Compound & System & Functional & Remark & Result \\
\hline
O-deficient, Sr-doped monoclinic Hf0.75Zr0.25O2 (P21/c), 3.12% of cation sites holding Sr and 1.56% of O sites empty for charge neutrality & stress-free, one quasi-random Hf23Zr8SrO63 cell & PBEsol & not checked against measurements & theoretical bandgap (counting any defect levels) 3.71 eV \\
gas-phase reaction Hf(MeCp)2(CH3)2 + SiH3OH → Hf(OSiH3)(MeCp)(CH3)2 + MeCpH & second reactant: a molecular model of a lone silanol, in its smallest model; surface modeled: silica; MeCpH: 1-methylcyclopentadiene & ωB97X-D3(BJ) & - & new Hf–O bond length in the first product 1.95 angstrom; Hf–O Mayer bond order in the first product (new bond) 0.96; q_Hf (Hirshfeld, product 1) 0.69 e; H-C bond length in the second product (bond formed by the reaction) 1.11 angstrom; H-C Mayer BO (bond formed, product 2) 0.92 \\
Mo(110) slab with a NO adsorbate layer & 1.12 nm² cell & RPBE//rev-vdW-DF2 & - & adsorption energy per adsorbate averaged over the adlayer, 0.9 per square nanometre, negative if bound -2.97 eV; adsorption energy per adsorbate averaged over the adlayer, 3.6 per square nanometre, negative if bound -3.03 eV; adsorption energy per adsorbate averaged over the adlayer, 5.3 per square nanometre, negative if bound -2.83 eV; adsorption energy per adsorbate averaged over the adlayer, 7.1 per square nanometre, negative if bound -2.56 eV; adsorption energy per adsorbate averaged over the adlayer, 8.9 per square nanometre, negative if bound -2.27 eV; adsorption energy per adsorbate averaged over the adlayer, 10.7 per square nanometre, negative if bound -2.11 eV \\
gas-phase dissociation HfCl3(NMe2) → HfCl2(NMe2) + Cl & - & ωB97M-V//ωB97X-D3(BJ) & not checked against measurements & D_0 5.31 eV \\
Σ3 (112)[1-10] symmetric tilt grain boundary in L12 Al3Sc & - & PBEsol + Landauer transport & the same calculation in r2SCAN missed its lab check on pure metals' clean boundaries & specific resistance 1.73 fΩ m²; R̄ 49.5 %; ballistic Landauer conductance per unit area 0.2852 ×10¹⁵ S/m² \\
polar o-Hf0.5Zr0.5O2 with 6.25% of the cations replaced by Gd and 1.56% of the O sites left vacant as compensation & (001) film at -1% biaxial strain, one quasi-random Hf15Zr15Gd2O63 cell, uniform polarization reversal with the polar and spacer layers swapping roles & HSE06 on r²SCAN+rVV10 geometries & 4f levels left out & theoretical bandgap (at the transition state) 5.16 eV \\
molecular O2 interstitial defect in amorphous InZnO (In/Zn = 1/5) & at a site beside a void where it rests at charge 0 as a triplet O2 molecule, with O bonded to no metal, and O bonded to Zn at 2.34 Å & r2SCAN & a learned potential made the glass; not checked against measurements, and a related check on crystals missed; one site in one model; includes a lasting rearrangement of the glass & E_CBM - E(-2/0) 0.14 eV; E_CBM - E(-1/0) 0.82 eV; E_CBM - E(-2/-1) -0.55 eV \\
dissociative electron attachment to gas-phase TeO2F2 yielding F⁻ and TeO2F & - & CCSD(T)//ωB97X-D3(BJ) & not checked against measurements & thermochemical reaction threshold ΔE(0 K) 0.36 eV \\